{"formula": "As₂Ba₂Mn₃O₂", "sg": "I4/mmm", "xc": "r²SCAN", "remark": "metallic, and in good metals electrons carry most of the heat", "bulk-to-shear modulus ratio": 1.43, "speed of longitudinal sound waves [km/s]": 4.59, "shear sound velocity [km/s]": 2.76, "average sound velocity [km/s]": 3.05, "Debye temperature θ_D [K]": 337, "minimum lattice thermal conductivity κ_min [W/(m K)]": 0.77}